First-principles data

AlN(0001), with three F for every four top Al atoms, surface Al atom (bonded to 3 N and F; 1.8 Å below the adsorbate-free surface's top heavy atom; Al-N 1.86 to 1.93 Å, Al-F 1.90 Å) beside intact adsorbed AlCl3, coverage 1.00 per nm² | r²SCAN ΔSCF on r²SCAN+rVV10 geometries (remark: its lab check passed, but had no case like this; the slab has an unscreened polarization field; partly dissociated, with a bond stretched by over 18%; the slab's own field lowers the top's lines by roughly 0.55 eV against the substrate's; at best metastable, as a reacted form is lower; a bond of the surface opens) | Al 2p3/2 chemical shift referenced to the substrate's own Al 2p3/2 line: 0.84 eV | initial-state component of the Al 2p3/2 binding energy shift with respect to the substrate line: 0.55 eV